Computed values

## CdTe, interstitial Zn
DD-RSH-CAM results
d_min(Zn–Te), q = +2: 2.74 Å
d_min(Zn–Te), q = +1: 2.81 Å
d_min(Zn–Cd), q = 0: 2.83 Å